| formula | space group | system | functional | remark | result |
|---|---|---|---|---|---|
| PtCu3Al | R3m | neutral Pt vacancy, 35-atom cell, from the pure elements | DFT-PBEsol | - | formation enthalpy 1.77 eV |
| Ta₂W | C2/m, #12 | molybdenum-for-tungsten substitution (MoW), sublattice concentration 1/12 | r2SCAN+D3(BJ)-ATM+SOC | doubtful: it includes the strain energy of another functional's geometry | substitution energy -0.17 eV |
| Ru₂CoCu(112̄0) slab | P6̄m2, #187 | 6.5 Å thick film | DFT-r2SCAN | - | surface energy 2.44 J m-2 |
| SbBrCl₃ | P1, #1 | tellurium-for-bromine substitution (TeBr) (site 1 of 2), sublattice concentration 1/6 | rVV10 | - | net μ_spin per cell 1 μB; largest local magnetic moment (spin contribution) 0.372 μB |
| UReB3 | P63/mmc | Zr substituting for U, 1 in 12 | optB88-vdW | doubtful: it includes the strain energy of another functional's geometry | substitution energy -0.02 eV |
| calcium difluoride | Fm3̄m, #225 | niobium-for-calcium substitution (NbCa), dopant: Nb, 12.5% | DFT-r2SCAN | doubtful: a missing or small moment may come from starting with too little spin, or none | net μ_spin per cell 1 μB; largest local magnetic moment (spin contribution) 0.694 μB |
| AgInBi(001) slab | Immm, #71 | 5.9 Å thick film | DFT-r2SCAN | - | density of states N(E) averaged over approximately E_F ± 0.2 eV 0.717 states/eV per atom |
| Sc₃Ir₂Cu | P4/mmm, #123 | - | PET-OMAD-S (machine-learned potential) | - | V/N 16.4 A^3/atom |
| Ga₄AlP₃Sb₂ | Cm, #8 | germanium-for-gallium substitution (GeGa) (site 2 of 4), sublattice concentration 1/12 | DFT-HSE06 | - | computed largest gap near E_F 0.880 eV; computed ε(lowest unoccupied) − ε(highest occupied) 0.000 eV |
| MnFeAl | P4/nmm, #129 | - | DFT-PBEsol | - | V/N 11.4 A^3/atom |
| W₅Ag | Cmmm, #65 | - | SevenNet-l3i5 (machine-learned potential) | - | formation energy per atom 0.40 eV per atom |
| CaMgPt₂Al₂(101̄0) slab | P3̄m1, #164 | 7.6 Å thick film | DFT-r2SCAN | - | workfunction 4.29 eV |
| Pd₅InGe | P4/mmm, #123 | lithium-for-palladium substitution (LiPd) (12-fold site), sublattice concentration 1/20 | DFT-r2SCAN | - | density of states N(E) averaged over approximately E_F ± 0.4 eV 0.268 states/eV per atom |
| Fr₂SnI₄(100) slab | I4/mmm, #139 | 12.3 Å thick film | SCAN+rVV10 | - | electron affinity χ 3.39 eV |
| Bi₂O₂BrI | P4mm, #99 | freestanding sheet, 2-layer-thick film | DFT (LDA) | doubtful | electron affinity χ 5.23 eV |
| PbGe₂Br₆ | R3̄m, #166 | neutral germanium on the lead site (GePb), 36-site supercell, all Δμ = 0 relative to the elemental phases | r2SCAN+rVV10+SOC | doubtful: it includes the strain energy of another functional's geometry | formation enthalpy 0.95 eV |